Q: What does SG4 give for the (11-20) surface of SrCaCu2As2 [P-3m1] (8.3 Å film)?
A: The electron affinity is 2.95 eV.

Task: estimate the HSE12s result for an Al2 As2 Ga1 Sb1(010) slab [Imm2, No. 44] (18.5 Å film).
Answer: electron affinity 3.97 eV

Q: What does r²SCAN give for a (110)-oriented surface of zircon-type praseodymium chromate(V) (5.1 Å film)?
A: The electron affinity is 4.68 eV.

Q: What does HISS give for an Al1 Cu1 S1 Se1(010) slab [Cc, No. 9] (15.3 Å film)?
A: The electron affinity is 3.38 eV.